r2SCAN meta-GGA predicts that lutetium dioxycarbonate (space group No. 63) has an optical permittivity ε_opt of 3.55, a frequency of the softest optical mode at the Brillouin-zone center of 45 1/cm and a frequency of the highest optical mode at the Γ point (LO–TO splitting included) of 1583 1/cm.